Calculated properties

formula	symmetry	system	method	work function Φ [eV]
(001) tetragonal Rh$_2$CuO$_4$ surface	-	-	r2SCAN	4.73
(110) PtRh$_7$ surface	Fm$\bar{3}$m, no. 225	-	r2SCAN	4.75
(11$\bar{2}$) AlCo$_4$Fe surface	C2/m, no. 12	-	r2SCAN	4.78
Th2TiAl3	R-3m	(20-25) surface	r2SCAN	3.24
(001) AlFe$_2$Y surface	Pmma, no. 51	-	r2SCAN	3.52
Mn6Si2B	P-62m	(20-21) surface	r2SCAN	4.13
(10$\bar{1}$0) PtLi$_2$ surface	P6/mmm, no. 191	-	r2SCAN	2.70
La5Ge6	Cmmm	(131) surface	r2SCAN	3.28
(112) Ga$_5$NiSc surface	P4/mmm, no. 123	spin-unpolarized	r2SCAN	4.46
(114) InPd$_4$Si surface	Pnma, no. 62	-	r2SCAN	4.74
(332) GaHf$_2$ surface	I4/mcm, no. 140	-	r2SCAN	4.20
Li3Au2In3	R3m	(11-20) surface	r2SCAN+rVV10	3.77
(021) GaNb$_3$Si surface	Cmmm, no. 65	-	r2SCAN	4.20
MnVTe3	P-31c	(11-22) surface	r2SCAN	5.10
(21$\bar{3}$1) Ni$_3$Co$_3$Fe surface	P6$_3$/m, no. 176	-	r2SCAN	4.76
(221) V$_6$GeP surface	Pm$\bar{3}$, no. 200	-	r2SCAN	3.99
(30$\bar{3}$2) Ta$_2$ZrB$_6$ surface	P6/mmm, no. 191	-	r2SCAN	4.02
(10$\bar{1}$2) Fe$_3$MnZr$_2$ surface	P6$_3$/mmc, no. 194	-	r2SCAN	3.48
HfNi4As2	P42/mnm	(201) surface, no spin	r2SCAN	4.54
(010) MoNb$_2$Ti$_3$ surface	P2$_1$/m, no. 11	-	r2SCAN	4.50
(10$\bar{1}$4) ScYS$_2$ surface	R$\bar{3}$m, no. 166	-	r2SCAN	2.46
ThRuSi3	I4mm	(100) surface	r2SCAN	4.00
CrIr3	Pm-3m	(221) surface	r2SCAN	4.81
(110) Al$_3$Y$_5$C$_4$ surface	P4/mbm, no. 127	-	r2SCAN	3.59